Computed values

Formula, Symmetry, Case, Functional, Result, measured
NaGdTi₂O₆, "Pmn2₁, #31", -, r2SCAN+U, frequency of the softest optical mode at the Brillouin-zone center 95 cm-1, -
RbSm2CuS4, Cmcm, -, HSE06 with independent particles, HSE06 high-frequency dielectric constant in the independent-particle approximation 5.37; optical absorption coefficient at 248 nm (HSE06 bands) 58.92 per μm, -
Y₂CuGe₄O₁₂, "P1̄, #2", -, r2SCAN+U, volume per atom 13.2 Å³ per atom, -
In2Te2Se, Cc, -, hybrid DFT (HSE06), calculated bandgap energy 1.69 eV, -
BaBe2Si2O7, Pmn21, -, DFT (r2SCAN), magnetic moment per atom 0.00 μB/atom, -
Ca₂MnO₄, "I4/mmm, #139", (100) surface, DFT (r2SCAN), γ_surf 1.25 J/m2, -
MnCr2O4, Fd-3m, -, r2SCAN+U+rVV10, magnetic moment per atom 0.14 μB/atom, saturation moment per atom = 0.176 μB
Nd₂BiSb, "R3̄m, #166", -, r2SCAN+rVV10, volume per atom 33.2 Å³ per atom, -